Simulation summary

When CaPtCu in #74 is calculated with r2SCAN, the elastic constant C11 is 166 GPa, the elastic constant C12 is 64.2 GPa, the elastic constant C13 is 92.6 GPa, the elastic constant C22 is 213 GPa, the elastic constant C23 is 79.0 GPa and the elastic constant C33 is 161 GPa.
When SnTa2O6 in C2/m is calculated with r2SCAN, the elastic constant C11 is 156 GPa, the elastic constant C12 is 84.9 GPa, the elastic constant C13 is 72.8 GPa, the elastic constant C22 is 266 GPa, the elastic constant C23 is 51.3 GPa and the elastic constant C33 is 124 GPa.
When V₅Sb in #65 is calculated with r2SCAN, the elastic constant C11 is 267 GPa, the elastic constant C12 is 97.8 GPa, the elastic constant C13 is 103 GPa, the elastic constant C22 is 249 GPa, the elastic constant C23 is 97.4 GPa and the elastic constant C33 is 229 GPa.
We ran r2SCAN on Pd8Sb3 in R-3c and found that its elastic constant C11 is 207 GPa, its elastic constant C12 is 134 GPa, its elastic constant C13 is 115 GPa, its elastic constant C33 is 183 GPa, its elastic constant C44 is 33.3 GPa and its elastic constant C14 is 8.7 GPa.